Computed values

Crystal & Space group & Case & Method & Magnetization M [μ_B/atom] \\
\hline
ZrV2CrC4 & R3m, No. 160 & - & PBEsol & 0.13 \\
HfTaCoSi2 & I-4m2, No. 119 & - & PBEsol & 0.30 \\
CaFeSi2 & Cmcm, No. 63 & at the lattice parameters of CaFeGe2 & PBEsol & 0.00 \\
LiFeSe2 & P63mc, No. 186 & - & PBEsol & 0.25 \\